Computed values

r²SCAN predicts that NbAl$_{3}$ [I4/mmm] (D0₂₂ lattice under equibiaxial tension in (001), out-of-plane stress relaxed) has a length of the most stretched Nb–Al bond at 10% biaxial strain of 2.981 Å, a length of the most stretched Nb–Al bond at 12% biaxial strain of 3.035 Å, a length of the most stretched Nb–Al bond at 14% biaxial strain of 3.089 Å and a length of the most stretched Nb–Al bond at 16% biaxial strain of 3.143 Å.